DFT results

| formula | space group | system | method | remark | ²⁹Si principal hyperfine coupling constant (smallest in magnitude) [MHz] | ²⁹Si hyperfine parameter A_2 (principal values ordered by magnitude) [MHz] | largest-magnitude principal value of the ²⁹Si hyperfine tensor [MHz] |
|---|---|---|---|---|---|---|---|
| diamond cubic Si | Fd-3m | Mg on Si's site, charge -1, spin 1/2, about C3v symmetry, nucleus: Si with 4 Si at 2.35 to 2.36 Å, 5.77 Å from the atom with the most spin, mean of 3 alike | HSE06 hybrid DFT | the isotropic part lacks core polarization | -6.58 | -6.98 | -13.1 |
| beta-Si3N4 | - | P–O defect pair (P_{Si}–O_{N}), charge +1, spin 1/2, on the N site with 3 Si at a mean 1.73 Å, about Cs symmetry, nucleus: Si with 4 N at 1.71 to 1.79 Å, 2.76 Å from the atom with the most spin, mean of 2 alike | HSE06 hybrid DFT | this charge is never the stable one; the isotropic part lacks core polarization | -3.61 | -3.89 | -7.74 |